Computed values

[r²SCAN] (10-10)-oriented TiRuP surface [P-62m, No. 189], 5.4 Å thick film: calculated band gap = 0.0 eV; vs expt.: bulk TiRuP (C22 (Fe2P type), P-62m): band gap 0 eV (a metal, no gap)
[MACE-MPA-0 (machine-learned potential)] LaPd2Al3 [P6/mmm, No. 191], neutral Pd antisite on the Al site (Pd_Al), 36-atom cell, chemical potentials of the pure elements: E_form = -0.3 eV